We ran PET-MAD-S 1.6 (machine-learned potential) on an ultrathin sheet of ZrTi₂SnS₈ [Pm] (1L) (remark: doubtful: it includes the strain energy of another functional's geometry) and found that its energy of formation is -1.30 eV per atom.
We ran MACE-MPA-0+D3(BJ) (machine-learned potential) on ordered Mg₀.₂₅Zn₀.₇₅O [Pm3̄m] and found that its energy of formation is -1.86 eV per atom.